Computed values

Q: What does r²SCAN give for rhombohedral Ni₃N (space group R3̄c)?
A: The formation energy is 0.04 eV per atom.
When Ni3N (P6322) is measured, the formation enthalpy is 0.85 kJ/mol, or 0.0022 eV/atom (298 K).

Task: estimate the PBEsol result for cubic Al₇Sc (space group Fm3̄m).
Answer: formation energy -0.19 eV per atom

Task: estimate the r2SCAN+rVV10 result for monoclinic SnPb₂BrF₅ (space group Cm).
Answer: density 7.29 g/cm³ and energy above competing phases -3 meV/atom

Task: estimate the anisotropic Eliashberg theory in PBEsol result for tetragonal Be₂Pd₅Sc (space group I4/mmm).
Answer: superconducting temperature by anisotropic Eliashberg theory 0.0 K